Computed values

LiScTe2 in Pmma by r²SCAN => energy relative to the ordered P-3m1 structure 69.19 meV per atom
rhombohedral Cd2RhAl3 in R-3m, under 10 GPa by r²SCAN => compression modulus 151 GPa
rhombohedral Se in R-3, under 1.5 GPa by LDA => effective mass of electrons 0.33 m0
orthorhombic Ga2STe2 in Imm2, -0.75% equibiaxial strain in (100) by PBEsol => calculated direct band gap 1.335 eV